DFT results

crystal & system & functional & remark & electric quadrupole coupling constant C_Q of the O-17 nucleus [MHz] \\
\hline
amorphous InGaZnO4 & O atom (bonded to 2 Ga and 1 Zn at 1.81 to 1.96 Å), defect-free, quenched sample 3 & r2SCAN with semicore states & such values missed their lab check; a learned potential made the glass & 5.87 \\